First-principles data

DFT-r2SCAN gives tetragonal CrFe$_{5}$Tl$_{2}$ (I4/mmm) (remark: doubtful) a net spin moment of 1.31 Bohr magnetons per atom.
r²SCAN+SOC gives Pt2GeSi2 (P63/mmc) a calculated band-gap energy of 0.00 eV.
HSE06+D3 gives trigonal ZnGa$_{2}$S$_{4}$ (P$\bar{3}$m1) an average volume per atom of 20.6 Å³ per atom.
DFT-HSE06 gives hexagonal HfRuGe (P$\bar{6}$m2) an average volume per atom of 16.5 Å³ per atom.
DFT-HSE06 predicts that monoclinic ordered SnHf$_{0.25}$Zr$_{0.75}$S$_{3}$ (Pm) has an average volume per atom of 25.2 Å³ per atom.
DFT-PBEsol predicts that tetragonal Pb$_{3}$Ge$_{2}$Sn (I$\bar{4}$m2) (-0.75% isotropic strain within the (001) plane) has an average DOS within approximately ±0.2 eV of the Fermi level of 0.263 states/eV per atom, a strain energy per atom of 0.427 meV per atom and a mean in-plane normal stress in the tension-positive convention of -0.274 GPa.
SevenNet-l3i5 (machine-learned potential) predicts that tetragonal Ir$_{3}$Au$_{5}$ (P4/mmm) has an average volume per atom of 16.8 Å³ per atom.
DFT-PBEsol gives trigonal CoNi$_{3}$Cu$_{2}$ (P3m1) (under uniaxial strain of -1.2% in the [11$\bar{2}$0] direction) an a-axis lattice constant of 2.468 Å, a length of lattice vector c of 12.17 Å, a density of 9.444 g/cm3, a mean nearest-neighbour (NN) spacing of 2.435 Å, a minimum distance from Co to its nearest neighbors of 2.431 Å and a maximum distance from Co to its first-shell neighbors of 2.468 Å.
revPBE0 predicts that monoclinic C$_{8}$H$_{8}$N$_{2}$S$_{2}$ (C2/c) (under 3 GPa) has a calculated band-gap energy of 2.49 eV.
DFT-HSE06 predicts that hexagonal MgZnPb (P6$_{3}$/mmc) has a lowest zone-center optical phonon frequency (negative if imaginary) of 22.07 cm^-1.
DFT-r2SCAN gives cubic NbRh$_{2}$ (Fd$\bar{3}$m) a calculated band-gap energy of 0.00 eV.
DFT-PBEsol gives TiMnCoGa (F-43m) a bulk modulus K of 202 GPa.
DFT-HSE06 predicts that cubic ScIrCoGe (F$\bar{4}$3m) (under 20 GPa) has a calculated band-gap energy of 0.00 eV.
DFT-r2SCAN predicts that β-Mo$_{2}$N has an a-axis lattice constant of 4.260 Å, a length of lattice vector c of 7.937 Å, a density of 9.494 g/cm3, a mean nearest-neighbour (NN) spacing of 2.092 Å, a minimum distance from N to its nearest neighbors of 2.092 Å and a maximum distance from N to its first-shell neighbors of 2.133 Å. In the lab, Mo2N (I41/amd) shows a = 4.2, c = 8.01 Å (tetragonal) and a density of 9.3 g/cm³ (β, tetragonal).
DFT-r2SCAN gives orthorhombic BaAg$_{2}$SiO$_{3}$Se (Cmm2) (-2% isotropic strain within the (100) plane) a strain energy per atom of 4.097 meV per atom and a mean in-plane normal stress in the tension-positive convention of -1.875 GPa.
LAK gives cubic HfPd$_{7}$ (Fm$\bar{3}$m) (under 3 GPa) an average DOS within approximately ±0.2 eV of the Fermi level of 0.774 states/eV per atom.